Calculated properties

crystal  space group  functional  net moment [μB/atom]
HgCuPCl  No. 10  r2SCAN+rVV10  0.0
Li9ZnFe10Se12S8  I-4  r2SCAN+rVV10  0.0